First-principles data

ordered In0.6Ga0.4Te (C2/m, monoclinic), neutral Te-on-Ga antisite defect, 30-site supercell | DFT (r2SCAN) | density of electronic states g(E) within roughly 0.4 eV on either side of the Fermi level: 0.405 states/eV per atom
Mg2Au4AgZn (P4/mmm, tetragonal), neutral Ag-on-Au antisite defect, 32-site supercell | HSE12s | density of electronic states g(E) within roughly 0.4 eV on either side of the Fermi level: 0.239 states/eV per atom